First-principles data

With HISS, we obtain for the ZnSc₆Se₅(010) surface in C2/m (5.7 Å film) a density of states within about 0.2 eV of the Fermi energy of 0.432 states/eV per atom.

Calculations on the (010) surface of MgRuGa2 in P21/c (3.7 Å film) with PBEsol yield a density of states within about 0.2 eV of the Fermi energy of 0.620 states/eV per atom.